Calculated properties

With r2SCAN, we obtain for Mg₂Ag₇ZnSb₂ (Cmmm, orthorhombic) a ⟨V_Bader⟩(Mg) of 6.4 Å3, a ⟨V_Bader⟩(Ag) of 20.3 Å3, a ⟨V_Bader⟩(Zn) of 14.1 Å3 and a ⟨V_Bader⟩(Sb) of 31.2 Å3. Calculations on HfZrFeCo (F4̄3m, cubic) with r2SCAN yield a ⟨V_Bader⟩(Hf) of 14.5 Å3, a ⟨V_Bader⟩(Zr) of 13.9 Å3, a ⟨V_Bader⟩(Fe) of 18.0 Å3 and a ⟨V_Bader⟩(Co) of 17.7 Å3. Calculations on SrYGaS₄ (P2₁/m, monoclinic) with r2SCAN yield a ⟨V_Bader⟩(Sr) of 19.3 Å3, a ⟨V_Bader⟩(Y) of 15.0 Å3, a ⟨V_Bader⟩(Ga) of 11.3 Å3 and a ⟨V_Bader⟩(S) of 30.1 Å3. Calculations on LaAg₈Te₆ (R3̄, rhombohedral) with r2SCAN+rVV10 yield a ⟨V_Bader⟩(Ag) of 20.0 Å3, a ⟨V_Bader⟩(La) of 22.7 Å3 and a ⟨V_Bader⟩(Te) of 35.1 Å3. With r2SCAN+rVV10, we obtain for C2H4O2N2 (P21/c) a ⟨V_Bader⟩(C) of 6.5 Å3, a ⟨V_Bader⟩(H) of 3.9 Å3, a ⟨V_Bader⟩(O) of 16.3 Å3 and a ⟨V_Bader⟩(N) of 12.2 Å3. Calculations on La₃AgAu₂ (P4/mmm, tetragonal) with r2SCAN yield a ⟨V_Bader⟩(La) of 23.4 Å3, a ⟨V_Bader⟩(Ag) of 30.1 Å3 and a ⟨V_Bader⟩(Au) of 31.2 Å3. With r2SCAN, we obtain for YCoNiGa2 (I-4m2) a ⟨V_Bader⟩(Y) of 15.5 Å3, a ⟨V_Bader⟩(Co) of 15.3 Å3, a ⟨V_Bader⟩(Ni) of 15.5 Å3 and a ⟨V_Bader⟩(Ga) of 17.4 Å3. Calculations on ordered Ni₃Ga₁.₅Al₀.₅ (P2₁/m, monoclinic) with r2SCAN yield a ⟨V_Bader⟩(Ni) of 12.5 Å3, a ⟨V_Bader⟩(Ga) of 11.7 Å3 and a ⟨V_Bader⟩(Al) of 5.5 Å3. Calculations on La₃Pt₈Cu (R3m, rhombohedral) with r2SCAN yield a ⟨V_Bader⟩(La) of 19.3 Å3, a ⟨V_Bader⟩(Pt) of 19.6 Å3 and a ⟨V_Bader⟩(Cu) of 15.6 Å3. With r2SCAN+U, we obtain for La₂NiAlO₆ (C2/m, monoclinic) a ⟨V_Bader⟩(La) of 16.8 Å3, a ⟨V_Bader⟩(Ni) of 7.2 Å3, a ⟨V_Bader⟩(Al) of 3.1 Å3 and a ⟨V_Bader⟩(O) of 11.4 Å3. Calculations on CuIn₂ (Fddd, orthorhombic) with r2SCAN yield a ⟨V_Bader⟩(Cu) of 15.3 Å3 and a ⟨V_Bader⟩(In) of 21.9 Å3. Calculations on Rb₂BeTe₂ (Ibam, orthorhombic) with r2SCAN+rVV10 yield a ⟨V_Bader⟩(Rb) of 30.8 Å3, a ⟨V_Bader⟩(Be) of 3.4 Å3 and a ⟨V_Bader⟩(Te) of 55.9 Å3. With r2SCAN, we obtain for LaNb₇O₁₉ (P321, trigonal) a ⟨V_Bader⟩(La) of 18.9 Å3, a ⟨V_Bader⟩(Nb) of 8.9 Å3 and a ⟨V_Bader⟩(O) of 13.3 Å3. With r2SCAN, we obtain for Mg₃CrTa₃N₈ (R3̄m, rhombohedral) a ⟨V_Bader⟩(Mg) of 4.8 Å3, a ⟨V_Bader⟩(Cr) of 7.8 Å3, a ⟨V_Bader⟩(Ta) of 9.5 Å3 and a ⟨V_Bader⟩(N) of 14.0 Å3. Calculations on AgPbBiCl₆ (P3̄1c, trigonal) with r2SCAN+rVV10 yield a ⟨V_Bader⟩(Ag) of 19.1 Å3, a ⟨V_Bader⟩(Pb) of 24.5 Å3, a ⟨V_Bader⟩(Bi) of 20.2 Å3 and a ⟨V_Bader⟩(Cl) of 31.9 Å3. Calculations on Zr₂Co (Immm, orthorhombic) with r2SCAN yield a ⟨V_Bader⟩(Zr) of 18.1 Å3 and a ⟨V_Bader⟩(Co) of 20.5 Å3. With r2SCAN, we obtain for Ca₂RhIrSn₄ (Amm2, orthorhombic) a ⟨V_Bader⟩(Ca) of 14.0 Å3, a ⟨V_Bader⟩(Rh) of 23.2 Å3, a ⟨V_Bader⟩(Ir) of 26.4 Å3 and a ⟨V_Bader⟩(Sn) of 25.1 Å3. Calculations on Ba₂Ag₃InBi₄ (P4̄m2, tetragonal) with r2SCAN+rVV10 yield a ⟨V_Bader⟩(Ba) of 30.1 Å3, a ⟨V_Bader⟩(Ag) of 24.6 Å3, a ⟨V_Bader⟩(In) of 27.1 Å3 and a ⟨V_Bader⟩(Bi) of 35.1 Å3. Calculations on MgNi (P6₃/mmc, hexagonal) with r2SCAN yield a ⟨V_Bader⟩(Mg) of 6.0 Å3 and a ⟨V_Bader⟩(Ni) of 22.5 Å3. With r2SCAN, we obtain for ordered Hf₀.₅Zr₁.₅Cu (P4/mmm, tetragonal) a ⟨V_Bader⟩(Hf) of 22.6 Å3, a ⟨V_Bader⟩(Zr) of 17.6 Å3 and a ⟨V_Bader⟩(Cu) of 19.1 Å3. Calculations on Y₃GaN (Cmcm, orthorhombic) with r2SCAN yield a ⟨V_Bader⟩(Y) of 18.2 Å3, a ⟨V_Bader⟩(Ga) of 36.0 Å3 and a ⟨V_Bader⟩(N) of 16.7 Å3. With r2SCAN, we obtain for KAl(SO₄)₂ (C2/m, monoclinic) a ⟨V_Bader⟩(K) of 19.8 Å3, a ⟨V_Bader⟩(Al) of 3.2 Å3, a ⟨V_Bader⟩(S) of 3.4 Å3 and a ⟨V_Bader⟩(O) of 15.3 Å3. With r2SCAN, we obtain for ZrTi4Co (C2/m) a ⟨V_Bader⟩(Zr) of 17.5 Å3, a ⟨V_Bader⟩(Ti) of 15.4 Å3 and a ⟨V_Bader⟩(Co) of 22.7 Å3. Calculations on Ag2HgSnBr6 (R3) with r2SCAN+rVV10 yield a ⟨V_Bader⟩(Ag) of 20.1 Å3, a ⟨V_Bader⟩(Hg) of 21.6 Å3, a ⟨V_Bader⟩(Sn) of 23.2 Å3 and a ⟨V_Bader⟩(Br) of 33.9 Å3.